DFT results

- Y2TiO2N2 (10-14) in R3m, rhombohedral: r2SCAN γ_surf 1.26 J/m^2
- MoCo (11-2) in P21/m, monoclinic: PBEsol γ_surf 2.91 J/m^2
- Cu2NbSbO6 (110) in C2/m, monoclinic: r2SCAN γ_surf 0.70 J/m^2
- K4Si2(OH)F11 in P212121, (102) surface: r2SCAN γ_surf 0.20 J/m^2
- MgB12H9 (11-1) in C2/m, monoclinic: r2SCAN γ_surf 0.67 J/m^2
- Ni5Pt2 (001) in C2/m, monoclinic: r2SCAN γ_surf 2.28 J/m^2
- Cr3NiSi4 (11-20) in R3, rhombohedral: r2SCAN γ_surf 1.90 J/m^2
- Mn4SiB (10-12) in P3m1, trigonal: r2SCAN γ_surf 1.49 J/m^2
- Mn2NbAl (110) in Fm-3m, cubic: PBEsol γ_surf 2.59 J/m^2
- Co2TiSi (201) in Pnma, orthorhombic: r2SCAN γ_surf 2.14 J/m^2
- CsK2P in Fm-3m, (100) surface: r2SCAN γ_surf 0.23 J/m^2
- ScZrFe4 (211) in F-43m, cubic: r2SCAN γ_surf 2.32 J/m^2
- Ca2Fe3IrGe4 in P1, (11-1) surface: r2SCAN γ_surf 1.09 J/m^2
- ordered K0.5Na0.5RuO3 (201) in P4/mmm, tetragonal: r2SCAN (remark: may be polar) γ_surf 0.91 J/m^2
- TlGaSe2 (130) in C2/c, monoclinic: r2SCAN+rVV10 (remark: perhaps lowered by a distortion) γ_surf 0.23 J/m^2
- CdCr2SeS3 (103) in Imm2, orthorhombic: r2SCAN (remark: may be polar) γ_surf 0.82 J/m^2
- Hg4Po3Te (10-10) in P3121, trigonal, another cut: r2SCAN+rVV10 γ_surf 0.42 J/m^2
- LaNi6Cr7O18 (3-1-21) in R-3, rhombohedral: r2SCAN γ_surf 1.50 J/m^2
- Mn6CoGe (011) in Amm2, orthorhombic: r2SCAN γ_surf 1.54 J/m^2
- NaAgF2 (01-12) in P3m1, trigonal: r2SCAN (remark: perhaps lowered by a distortion) γ_surf 0.51 J/m^2
- SbTeBr in Pnma, (101) surface: r2SCAN+rVV10 γ_surf 0.19 J/m^2
- V2Cr2C3 in R-3m, (10-14) surface: r2SCAN γ_surf 2.10 J/m^2
- FrK2As (111) in Fm-3m, cubic: PBEsol (remark: perhaps lowered by a distortion) γ_surf 0.15 J/m^2
- ZrNb3Fe8 (01-13) in P-3m1, trigonal: r2SCAN γ_surf 2.63 J/m^2